{"formula": "W(CO)6 on an a-SiO2 surface with an OH density of 4.1 nm⁻²", "case": "adsorbed without dissociation, 0.69/nm²", "xc": "RPBE-D3//r²SCAN+rVV10", "remark": "the same calculation in r2SCAN+rVV10 missed its lab check; one small patch, and a learned potential made the glass; the surface is metastable, as it has a lower form", "adsorption energy (negative if bound) [eV]": -0.73}
{"formula": "Al(EtCp)I2 adsorbed on Al/Co-terminated CoAl(110)", "xc": "optB88-vdW//rev-vdW-DF2", "remark": "the same calculation in rev-vdW-DF2 missed its lab check; a bond is so stretched that an adsorbate may be little more than its pieces; some starts fell apart, so it may be short-lived", "adsorption energy E_ads (negative = bound) [eV]": -3.84, "formation energy taking Al(s), CH4(g), HI(g) and H2(g) as the reference states [eV]": 0.89}
{"formula": "NEt3 adsorbed on bare W(110)", "case": "adsorbed without dissociation, 0.88/nm²", "xc": "rev-vdW-DF2", "remark": "the same calculation in r2SCAN+rVV10 missed its lab check", "adsorption energy (negative if bound) [eV]": -1.14}
{"formula": "SiCl2/H/Si0.5Ge0.5(100)-(2×1) with 1 ML H, i.e. one H per surface dimer atom", "case": "adsorbed without dissociation, 0.82/nm²", "xc": "RPBE-D3//r²SCAN+rVV10", "remark": "not checked against measurements; one random arrangement of the alloy; at best metastable, as a reacted form is lower in r2SCAN+rVV10", "adsorption energy (negative if bound) [eV]": -0.63}
{"formula": "Co(0001) with adsorbed SiHCl3 and no other surface species or termination layer", "case": "adsorbed without dissociation, 1.19/nm²", "xc": "vdW-DF2", "remark": "the same calculation in r2SCAN+rVV10 missed its lab check; at best metastable, as a reacted form is lower in r2SCAN+rVV10", "adsorption energy (negative if bound) [eV]": -0.36}
{"formula": "SiMe3(NHSiMe3) adsorbed on AlN(0001), with NH2 on three in four of the top Al atoms and NH3 on the rest", "case": "coverage 1.00 per nm², intact", "xc": "ωB97M-V//r²SCAN+rVV10", "remark": "not checked against measurements; the slab has an unscreened polarization field", "adsorption energy (negative if bound) [eV]": -0.67}
{"formula": "aniline adsorbed on bare amorphous InGaZnO4", "case": "adsorbed without dissociation, 0.86/nm²", "xc": "HSE06-D3//r²SCAN+rVV10", "remark": "not checked against measurements; one small patch, and a learned potential made the glass", "adsorption energy (negative if bound) [eV]": -2.06}
{"formula": "PF3 adsorbed on the (100) facet of RuAl with Al as the terminating layer", "xc": "RPBE//rev-vdW-DF2", "remark": "the same calculation in rev-vdW-DF2 missed its lab check; an adsorbate has partly split; some starts fell apart, so it may be short-lived", "adsorption energy E_ads (negative = bound) [eV]": -1.28, "formation energy E_f with respect to gaseous HF, PH3 and H2 [eV]": -2.29}
{"formula": "octafluorocyclobutane adsorbed on Si(100)-(2×1), with one F on each dimer atom", "case": "adsorbed without dissociation, 0.85/nm²", "xc": "HSE06-D3//r²SCAN+rVV10", "remark": "not checked against measurements", "adsorption energy (negative if bound) [eV]": -0.23}
{"formula": "tricarbonyl(2,3-dimethylbutadiene)ruthenium adsorbed on hydroxylated α-Al2O3(0001), with 15.3 bridging OH per nm²", "case": "adsorbed without dissociation, 0.73/nm²", "xc": "HSE06-D3//r²SCAN+rVV10", "remark": "not checked against measurements", "adsorption energy (negative if bound) [eV]": -0.85}
{"formula": "BH3* on Ru(0001)", "xc": "r²SCAN+rVV10//rev-vdW-DF2", "remark": "the same calculation in rev-vdW-DF2 missed its lab check", "adsorption energy E_ads (negative = bound) [eV]": -3.34}
{"formula": "Al(CH3)2F adsorbed on the (110) facet of Al3Ti with Al as the terminating layer", "xc": "optB88-vdW//rev-vdW-DF2", "remark": "the same calculation in rev-vdW-DF2 missed its lab check; some starts fell apart, so it may be short-lived", "adsorption energy E_ads (negative = bound) [eV]": -1.32, "formation energy taking Al(s), CH4(g), HF(g) and H2(g) as the reference states [eV]": -1.65}
{"formula": "CH3CH2CH3 adsorbed on the (10-12) facet of TaSi2 with Si as the terminating layer", "xc": "r²SCAN+rVV10//rev-vdW-DF2", "remark": "the same calculation in rev-vdW-DF2 missed its lab check", "adsorption energy E_ads (negative = bound) [eV]": -0.33, "energy of formation from CH4(g) and H2(g) [eV]": 1.18}
{"formula": "SiHCl3 adsorbed at the a-Si3N4 surface with 4.3 nm⁻² NH2 and 4.3 nm⁻² NH", "case": "adsorbed without dissociation, 0.86/nm²", "xc": "HSE06-D3//r²SCAN+rVV10", "remark": "not checked against measurements; one small patch, and a learned potential made the glass; the surface is metastable, as it has a lower form", "adsorption energy (negative if bound) [eV]": -1.04}
{"formula": "BCl3 adsorbed on the clean m-HfO2(-111) surface", "case": "adsorbed without dissociation, 0.76/nm²", "xc": "RPA+rSE@PBEsol//r²SCAN+rVV10", "remark": "not checked against measurements", "adsorption energy (negative if bound) [eV]": -2.82}
{"formula": "Mo(NtBu)2(NMe2)2 adsorbed on TiN(111), with a full layer of O in the places of the next N, and H on one O in three", "case": "adsorbed without dissociation, 0.62/nm²", "xc": "rev-vdW-DF2", "remark": "not checked against measurements; an idealized termination; at best metastable, as a reacted form is lower in r2SCAN+rVV10", "adsorption energy (negative if bound) [eV]": -0.83}
{"formula": "HCOOH(ads) on O-precovered Mo(110) with an O areal density of 6.2 × 10^14 cm⁻²", "case": "cell cross-section 1.12 nm^2", "xc": "optB88-vdW//rev-vdW-DF2", "remark": "the same calculation in rev-vdW-DF2 missed its lab check on clean surfaces; the layer rearranges into a higher form than its reference, and a lower one may exist", "adsorption energy E_ads (negative = bound) [eV]": -1.19, "ΔΔE_ads vs. clean surface (positive = weaker binding) [eV]": 0.54}
{"formula": "Al(CH3CH(CH2)CH3)2(N(CH3)2) adsorbed on Al-terminated Al3Ta(110)", "xc": "rev-vdW-DF2", "remark": "this method missed its lab check", "adsorption energy E_ads (negative = bound) [eV]": -2.10, "formation energy taking Al(s), CH4(g), NH3(g) and H2(g) as the reference states [eV]": 4.63}
{"formula": "C2H4 adsorbed on RhSi(011) (MnP type, b < a < c setting) with Si termination", "xc": "optB88-vdW//rev-vdW-DF2", "remark": "the same calculation in rev-vdW-DF2 missed its lab check", "adsorption energy E_ads (negative = bound) [eV]": -1.08, "energy of formation from CH4(g) and H2(g) [eV]": 1.24}
{"formula": "Si(OEt)4 adsorbed on bare Ge(100), with buckled dimers (p(2×2))", "case": "adsorbed without dissociation, 0.78/nm²", "xc": "r²SCAN+rVV10", "remark": "this method missed its lab check", "adsorption energy (negative if bound) [eV]": -1.32}
{"formula": "AlCpI2 adsorbed on Al-terminated θ-CuAl2(001)", "xc": "r²SCAN+rVV10//rev-vdW-DF2", "remark": "the same calculation in rev-vdW-DF2 missed its lab check; an adsorbate has partly split", "adsorption energy E_ads (negative = bound) [eV]": -1.98, "formation energy taking Al(s), CH4(g), HI(g) and H2(g) as the reference states [eV]": 2.47}
{"formula": "NH3 adsorbed on zinc-blende ZnS(110), with one H2S for each top Zn, a third of them split into SH and H", "case": "adsorbed without dissociation, 0.82/nm²", "xc": "rev-vdW-DF2//r²SCAN+rVV10", "remark": "not checked against measurements; the surface is metastable, as it has a lower form; at best metastable, as a reacted form is lower in r2SCAN+rVV10", "adsorption energy (negative if bound) [eV]": -0.45}
{"formula": "pyridine adsorbed on hydroxylated hexagonal La2O3(0001), with 10.0 OH per nm²", "case": "adsorbed without dissociation, 0.83/nm²", "xc": "HSE06-D3//r²SCAN+rVV10", "remark": "not checked against measurements; one of several forms of this termination; the surface is metastable, as it has a lower form", "adsorption energy (negative if bound) [eV]": -0.84}
{"formula": "InMe3 adsorbed on a free monolayer of MoS2, with one top S in 16 missing", "case": "adsorbed without dissociation, 0.72/nm²", "xc": "ωB97M-V//r²SCAN+rVV10", "remark": "not checked against measurements", "adsorption energy (negative if bound) [eV]": -0.73}